DFT results

AlMg2Tm3 (Cmmm, No. 65); r²SCAN (remark: 4f moments left out); magnetization M: 0.00 μB/atom
Ba2BiNbO6 (R-3), (0001) surface; r²SCAN; surface energy: 0.64 J/m2